crystal; system; method; remark; result
interstitial H in amorphous In-Zn oxide (In:Zn = 1:1); charge -1, with H bonded to Zn at 1.61 Å, In at 2.04 Å, and 2.47 Å from the nearest O; r²SCAN; "a learned potential made the glass; this method's wavenumbers just missed their lab check"; "highest harmonic vibrational frequency of H 1580 1/cm; net charge on H by Bader partitioning -0.44 e"
the gas-phase dissociative electron attachment e⁻ + PH2(NEtMe) → PH2 + NEtMe⁻; -; B2GP-PLYP-D3(BJ)//ωB97X-D3(BJ); not checked against measurements; 0 K thermochemical threshold energy 2.16 eV